DFT results

Formula & Symmetry & System & Theory & Result & expt. \\
\hline
Mg2Cd4S3Se3 & P3m1 & +2% biaxial strain in the (0001) plane & DFT-r2SCAN & lattice parameter a 4.292 Å; c-axis lattice parameter 20.13 Å; ρ$_{calc}$ 4.300 g/cm³; average nearest-neighbor distance 2.561 Å; d$_{min}$(S–first shell) 2.457 Å; maximum first-shell bond length around sulfur 2.584 Å & - \\
BSi2P & I-42d & - & HSE12 & calculated band gap E$_g$ 1.2 eV & - \\
HgPtCl6 & C2/m & - & DFT (LDA) & atomic volume 23 Å³/atom & - \\
Sr$_2$TiRuO$_6$ (strontium titanium ruthenium oxide) & I4/m, no. 87 & at 5 GPa & TM & near-Fermi-level density of states (DOS, window half-width ≈ 0.2 eV) 0.219 states/eV per atom; electron spin polarization in an energy window around E$_F$ -94.96 %; largest local magnetic moment (spin contribution) 1.366 μ_B & - \\
Ca4Co & Pm-3m & - & SCAN+rVV10 & near-Fermi-level density of states (DOS, window half-width ≈ 0.2 eV) 0.698 states/eV per atom & - \\
ordered MgTe$_{0.5}$Se$_{0.5}$ & P$\bar{4}$m2, no. 115 & - & TPSSh & calculated band gap E$_g$ 2.7 eV & - \\
B2 ZnY & Pm$\bar{3}$m, no. 221 & at 0.5 GPa & DFT-r2SCAN & calculated band gap E$_g$ 0.0 eV & ZnY (Pm-3m) at ambient pressure: band gap = 0 eV (a metal, no gap) \\
B11 TiAu & P4/nmm & +2.4% uniaxial strain along [001], other dimensions held & rev-vdW-DF2 & near-Fermi-level density of states (DOS, window half-width ≈ 0.2 eV) 0.541 states/eV per atom; mean Fermi velocity ⟨v$_F$⟩ 4.225 10⁵ m/s; strain energy 6.245 meV/atom; applied uniaxial stress (σ > 0 for tension) 4.658 GPa & - \\